* HgPbTe2 [P4/mmm, No. 123]: PET-MAD-S 1.6 (machine-learned potential) Hill shear modulus 18.32 GPa, Young's modulus E in the Hill approximation 47.92 GPa, elastic stiffness coefficient c11 68.09 GPa, elastic stiffness coefficient c12 38.89 GPa, elastic stiffness coefficient c13 21.32 GPa, elastic stiffness coefficient c33 75.88 GPa
* barium orthotitanate (Ba2TiO4) [I4/mmm, No. 139]: MACE-MPA-0 (machine-learned potential) Hill shear modulus 55.27 GPa, Young's modulus E in the Hill approximation 141.5 GPa, elastic stiffness coefficient c11 179.5 GPa, elastic stiffness coefficient c12 68.02 GPa, elastic stiffness coefficient c13 71.07 GPa, elastic stiffness coefficient c33 183.9 GPa
* InAl2AsP2 [Cm]: PET-MAD-S 1.6 (machine-learned potential) Hill shear modulus 38.35 GPa, Young's modulus E in the Hill approximation 97.16 GPa, ν_VRH 0.267, H_V (empirical estimate) 5.790 GPa, polycrystalline longitudinal sound velocity 5.714 km/s, shear sound speed (polycrystalline) 3.223 km/s
* In3P2As [Imm2, No. 44]: DFT (LDA) Hill shear modulus 32.04 GPa, Young's modulus E in the Hill approximation 82.89 GPa, ν_VRH 0.294, H_V (empirical estimate) 4.838 GPa, polycrystalline longitudinal sound velocity 4.606 km/s
* Fe6Co5Ni [Pmmm, No. 47]: MEAM (force field) Hill shear modulus 74.68 GPa, Young's modulus E in the Hill approximation 200.3 GPa
* Fe2MnPdNi4 [Pmmm, No. 47]: PET-OMat-S (machine-learned potential) (remark: not the ground state) Hill shear modulus 71.26 GPa, Young's modulus E in the Hill approximation 185.8 GPa
* Li2MgPb [P6_3/mmc, No. 194]: PW91 Hill shear modulus 20.23 GPa, Young's modulus E in the Hill approximation 48.60 GPa, elastic stiffness coefficient c11 71.53 GPa, elastic stiffness coefficient c12 25.26 GPa, elastic stiffness coefficient c13 0.42 GPa, elastic stiffness coefficient c33 56.30 GPa
* Rb2PbCl6 [Fm-3m]: PBEsol+D3(BJ) Hill shear modulus 9.55 GPa, Young's modulus E in the Hill approximation 24.61 GPa, elastic stiffness coefficient c11 27.71 GPa, elastic stiffness coefficient c12 15.31 GPa, elastic stiffness coefficient c44 12.75 GPa
* Bi2FeAlO6 [R3, No. 146]: MACE-MPA-0 (machine-learned potential) Hill shear modulus 48.39 GPa, Young's modulus E in the Hill approximation 125.8 GPa, elastic stiffness coefficient c11 220.6 GPa, elastic stiffness coefficient c12 106.3 GPa, elastic stiffness coefficient c13 38.17 GPa, elastic stiffness coefficient c33 164.8 GPa
* Sn2CGe [P-4m2]: PET-OMAD-S (machine-learned potential) Hill shear modulus 31.13 GPa, Young's modulus E in the Hill approximation 82.58 GPa, elastic stiffness coefficient c11 118.2 GPa, elastic stiffness coefficient c12 50.74 GPa, elastic stiffness coefficient c13 66.51 GPa, elastic stiffness coefficient c33 109.5 GPa
* AlB12C2 [R-3m]: PET-OMAD-S (machine-learned potential) Hill shear modulus 176.0 GPa, Young's modulus E in the Hill approximation 404.9 GPa, elastic stiffness coefficient c11 478.3 GPa, elastic stiffness coefficient c12 113.4 GPa, elastic stiffness coefficient c13 6.36 GPa, elastic stiffness coefficient c33 529.3 GPa
* Hf3Mo3C4Si2 [P-3m1, No. 164]: SevenNet-l3i5 (machine-learned potential) Hill shear modulus 90.02 GPa, Young's modulus E in the Hill approximation 236.3 GPa, elastic stiffness coefficient c11 321.6 GPa, elastic stiffness coefficient c12 158.8 GPa, elastic stiffness coefficient c13 165.4 GPa, elastic stiffness coefficient c33 274.1 GPa
* lonsdaleite (carbon) [P6_3/mmc, No. 194]: DFT-PBEsol Hill shear modulus 535.5 GPa, Young's modulus E in the Hill approximation 1153 GPa, elastic stiffness coefficient c11 1224 GPa, elastic stiffness coefficient c12 109.3 GPa, elastic stiffness coefficient c13 19.24 GPa [lab value: C (diamond, Fd-3m): shear modulus = 533.4 GPa (isotropic average), Young's modulus = 1200 GPa (natural diamond)]
* cubic PbZrO3 [Pm-3m]: PET-OMAD-S (machine-learned potential) Hill shear modulus 76.15 GPa, Young's modulus E in the Hill approximation 197.1 GPa, elastic stiffness coefficient c11 313.4 GPa, elastic stiffness coefficient c12 82.37 GPa, elastic stiffness coefficient c44 57.27 GPa, ν_VRH 0.294 [lab value: C11 = 212 GPa (cubic perovskite, single crystal, paraelectric phase, 151 K above Tc, slightly clamped, Brillouin light scattering), C44 = 71.3 GPa (cubic perovskite, single crystal, paraelectric phase, about 151 K above the antiferroelectric transition, Brillouin light scattering)]
* GdSeS [P4/nmm]: MACE-MPA-0 (machine-learned potential) Hill shear modulus 36.44 GPa, Young's modulus E in the Hill approximation 95.04 GPa, elastic stiffness coefficient c11 136.3 GPa, elastic stiffness coefficient c12 67.77 GPa, elastic stiffness coefficient c13 44.61 GPa, elastic stiffness coefficient c33 142.4 GPa
* Al4PAs2Sb [Pmm2, No. 25]: PET-OMAD-S (machine-learned potential) Hill shear modulus 34.53 GPa, Young's modulus E in the Hill approximation 88.10 GPa, ν_VRH 0.276, H_V (empirical estimate) 5.213 GPa, polycrystalline longitudinal sound velocity 5.558 km/s, shear sound speed (polycrystalline) 3.092 km/s
* Li4AgBr5 [I4/mmm]: PET-MAD-S 1.6 (machine-learned potential) Hill shear modulus 16.04 GPa, Young's modulus E in the Hill approximation 41.35 GPa, elastic stiffness coefficient c11 54.86 GPa, elastic stiffness coefficient c12 22.64 GPa, elastic stiffness coefficient c13 21.47 GPa, elastic stiffness coefficient c33 52.74 GPa
* InScSi2O7 [C2, No. 5]: DFT-PBE Hill shear modulus 65.19 GPa, Young's modulus E in the Hill approximation 171.3 GPa, ν_VRH 0.314, polycrystalline longitudinal sound velocity 7.664 km/s, shear sound speed (polycrystalline) 3.993 km/s
* Cd2HgS3 [P3m1, No. 156]: Stillinger-Weber (force field) Hill shear modulus 35.15 GPa, Young's modulus E in the Hill approximation 89.03 GPa, elastic stiffness coefficient c11 113.6 GPa, elastic stiffness coefficient c12 39.61 GPa, elastic stiffness coefficient c13 36.77 GPa, elastic stiffness coefficient c33 117.9 GPa
* PdCo3Si4 [Pm, No. 6]: PET-OMat-S (machine-learned potential) Hill shear modulus 81.45 GPa, Young's modulus E in the Hill approximation 211.6 GPa
* ScInN2 [C2/m, No. 12]: PET-OMAD-S (machine-learned potential) Hill shear modulus 110.1 GPa, Young's modulus E in the Hill approximation 274.6 GPa, ν_VRH 0.247, polycrystalline longitudinal sound velocity 7.067 km/s, shear sound speed (polycrystalline) 4.098 km/s, Debye temperature from elastic wave velocities 593.2 K
* double perovskite strontium copper tellurate: r²SCAN+rVV10 Hill shear modulus 57.54 GPa, Young's modulus E in the Hill approximation 151.6 GPa, elastic stiffness coefficient c11 264.8 GPa, elastic stiffness coefficient c12 90.40 GPa, elastic stiffness coefficient c13 100.2 GPa, elastic stiffness coefficient c33 164.7 GPa
* TiNbCSi [R3m, No. 160]: PET-OMAD-S (machine-learned potential) Hill shear modulus 61.81 GPa, Young's modulus E in the Hill approximation 165.6 GPa, elastic stiffness coefficient c11 269.5 GPa, elastic stiffness coefficient c12 112.1 GPa, elastic stiffness coefficient c13 120.6 GPa, elastic stiffness coefficient c33 310.0 GPa
* FePdNi2 [R3m]: MACE-MPA-0 (machine-learned potential) Hill shear modulus 79.03 GPa, Young's modulus E in the Hill approximation 207.4 GPa, elastic stiffness coefficient c11 299.3 GPa, elastic stiffness coefficient c12 132.9 GPa, elastic stiffness coefficient c13 111.1 GPa, elastic stiffness coefficient c33 351.5 GPa
* Al5PSb4 [R3m, No. 160]: PET-OMAD-S (machine-learned potential) Hill shear modulus 28.38 GPa, Young's modulus E in the Hill approximation 72.61 GPa, elastic stiffness coefficient c11 96.46 GPa, elastic stiffness coefficient c12 34.91 GPa, elastic stiffness coefficient c13 30.86 GPa, elastic stiffness coefficient c33 107.9 GPa
* TaCo2Al [P4/mmm, No. 123]: MACE-MPA-0 (machine-learned potential) Hill shear modulus 68.89 GPa, Young's modulus E in the Hill approximation 186.0 GPa, elastic stiffness coefficient c11 293.6 GPa, elastic stiffness coefficient c12 140.5 GPa, elastic stiffness coefficient c13 183.7 GPa, elastic stiffness coefficient c33 258.6 GPa
* TaNbCo6 [P4/mmm, No. 123]: MACE-MPA-0 (machine-learned potential) Hill shear modulus 113.6 GPa, Young's modulus E in the Hill approximation 294.0 GPa, elastic stiffness coefficient c11 337.1 GPa, elastic stiffness coefficient c12 185.0 GPa, elastic stiffness coefficient c13 186.6 GPa, elastic stiffness coefficient c33 349.0 GPa
* NiAgPt2 [R-3m, No. 166]: EAM (force field) Hill shear modulus 54.03 GPa, Young's modulus E in the Hill approximation 148.0 GPa, elastic stiffness coefficient c11 320.9 GPa, elastic stiffness coefficient c12 179.8 GPa, elastic stiffness coefficient c13 130.9 GPa, elastic stiffness coefficient c33 226.1 GPa
* Y3Sc2Al3N8 [Cm]: PET-OMAD-S (machine-learned potential) Hill shear modulus 107.7 GPa, Young's modulus E in the Hill approximation 270.3 GPa, ν_VRH 0.255, polycrystalline longitudinal sound velocity 8.054 km/s, shear sound speed (polycrystalline) 4.622 km/s, Debye temperature from elastic wave velocities 680.9 K
* PbSi4C4Sn [P3m1]: PET-MAD-S 1.6 (machine-learned potential) Hill shear modulus 32.78 GPa, Young's modulus E in the Hill approximation 86.86 GPa, elastic stiffness coefficient c11 272.3 GPa, elastic stiffness coefficient c12 78.60 GPa, elastic stiffness coefficient c13 14.83 GPa, elastic stiffness coefficient c33 98.70 GPa
* Ge3As4 [P31c, No. 159]: SevenNet-l3i5 (machine-learned potential) Hill shear modulus 10.83 GPa, Young's modulus E in the Hill approximation 29.28 GPa, elastic stiffness coefficient c11 47.56 GPa, elastic stiffness coefficient c12 26.61 GPa, elastic stiffness coefficient c13 22.76 GPa, elastic stiffness coefficient c33 57.71 GPa
* MgZn4O5 [R3m]: SevenNet-0 (machine-learned potential) Hill shear modulus 38.55 GPa, Young's modulus E in the Hill approximation 104.9 GPa, elastic stiffness coefficient c11 197.0 GPa, elastic stiffness coefficient c12 99.04 GPa, elastic stiffness coefficient c13 83.01 GPa, elastic stiffness coefficient c33 210.3 GPa